Computed values

HSE run on CuMg₃O₄ (space group Pm3̄m, no. 221), Fe_Mg defect, 1 in 12 (remark: doubtful: a missing or small moment may come from starting with too little spin, or none) finished: cell spin magnetic moment = 2.003 Bohr magnetons
AM05 run on GeSiZr₂ (space group Pmn2₁, no. 31) finished: DOS near EF (about ±0.4 eV) = 0.302 states/eV per atom
PBEsol+D3(BJ) run on Al₂As₃In (space group Imm2, no. 44), (010) surface plane, 6.2 Å film finished: CBM depth below vacuum = 5.0 eV
GGA-PBE run on ruthenium, (001)-oriented film, about 9 Å thick, with Pt for the outermost Ru finished: computed energy gap = 0.0 eV